DFT results

Crystal & Case & Theory & Remark & Hirshfeld spin moment of Zn [μB] & Total magnetic moment [μB] \\
\hline
Zn single atom on pristine 1T-phase TiS$_{2}$ monolayer, free-standing & where it lands & r2SCAN+rVV10 & the spin state depends on the k-mesh & 0.01 & 0.98 \\